Task: estimate the RPBE result for Ru (hcp) bicrystal with a (30-35) symmetric tilt boundary, rotation axis [1-210] (remark: the same calculation in r2SCAN missed its lab check).
Answer: GB energy 1.581 J/m^2

Q: What does HSE06 (partly with r2SCAN force constants) + T-matrix and Boltzmann transport give for O at an interstitial site in beta-Si3N4 (electrically neutral, 1x10^20 defects/cc) (remark: the same calculation in r2SCAN missed its lab check; this method makes the pure crystal's conductivity far too high)?
A: The average inverse relaxation time for phonon-defect scattering at 2 THz (force-constant change ΔK only) is 0.11 ns⁻¹, the average inverse relaxation time for phonon-defect scattering at 3 THz (force-constant change ΔK only) is 2.3 ns⁻¹, the average inverse relaxation time for phonon-defect scattering at 4 THz (force-constant change ΔK only) is 2.0 ns⁻¹, the average inverse relaxation time for phonon-defect scattering at 6 THz (force-constant change ΔK only) is 16 ns⁻¹, the average inverse relaxation time for phonon-defect scattering at 8 THz (force-constant change ΔK only) is 44 ns⁻¹ and the average inverse relaxation time for phonon-defect scattering at 12 THz (force-constant change ΔK only) is 60 ns⁻¹.

Q: What does r2SCAN ΔSCF on r2SCAN+rVV10 geometries give for a Zr atom (bonded to 3 N and 5 C) of intact adsorbed ZrCp(NMe2)3 on bare Mo(110) (coverage 0.89 per nm²) (remark: its lab check passed, but had no case like this; its calibration, in a metal, may not carry over; less sure for a transition metal in a compound)?
A: The Zr 3d5/2 BE (vs. EF, one-point calibration to experiment) is 180.33 eV.

Task: estimate the ωB97M-V without VV10//ωB97X-D3(BJ) result for gaseous WHCl5 (name: pentachlorohydridotungsten).
Answer: permanent dipole moment (PDM) 0.89 D

Task: estimate the ωB97M-V//ωB97X-D3(BJ) result for gaseous Rh(N2) (name: (dinitrogen)rhodium) (remark: not checked against measurements; unsure, as CCSD(T) disagrees).
Answer: electron affinity (adiabatic) 0.45 eV and anion VDE 0.63 eV

Task: estimate the binary-encounter-Bethe (BEB) theory on Hartree-Fock orbitals with an ωB97M-V threshold result for gaseous RhClBr2 (name: dibromochlororhodium) (remark: not checked against measurements; Hartree-Fock's electronic state may differ from DFT's; a ground state's spin is unsure).
Answer: total cross section for ionization by electron impact at 70 eV 15.1 Å², total cross section for ionization by electron impact at 100 eV 14.5 Å², total cross section for ionization by electron impact at 200 eV 11.4 Å², total cross section for ionization by electron impact at 500 eV 6.65 Å² and total cross section for ionization by electron impact at 1000 eV 4.02 Å²

Task: estimate the r2SCAN-D4/SMD//B3LYP-D4 with 12 explicit outer waters result for the aqueous equilibrium [Bi(NH3)5(H2O)3]³⁺ + NH3 ⇌ [Bi(NH3)6(H2O)2]³⁺ + H2O (remark: the same calculation in ωB97M-V/SMD missed its lab check; the method's mean absolute error on like measurements is 1.9 log units).
Answer: log10 of the association constant at 25 °C 0.8

Task: estimate the scalar-relativistic ωB97M-V result for the isolated neutral B–Kr diatomic system (state: lowest found, energy reference: free atoms) (remark: not checked against measurements).
Answer: pair potential V(r) at r = 2.6 Å 0.168 eV, pair potential V(r) at r = 2.8 Å 0.067 eV and pair potential V(r) at r = 3 Å 0.015 eV